Computed values

- low quartz (SiO2), boron-tin pair (B_{Si}–Sn_{Si}), charge 0, spin 1/2, about C1 symmetry, nucleus: O with 2 Si at 1.60 to 1.61 Å, 4.34 Å from the atom with the most spin: r²SCAN on HSE06 geometries ¹⁷O quadrupolar coupling constant C_Q -5.33 MHz, spin density integrated over the atom's Voronoi cell 0.024 electrons
- Si dangling bond back-bonded to two Si atoms and one O atom near the interface of a Si(001)/SiO2/Al-doped HfO2 stack, interface 4 (lower Si(001) face in contact with SiO2), 0.5 Å into the Si: HSE06 (remark: one site in one model) total spin magnetisation in charge state +1 0.00 Bohr magnetons, shortest bond distance from the Si atom, to a neighbouring O, charge state +1 1.604 Å, IAO partial charge on Si (charge state +1) 0.85 e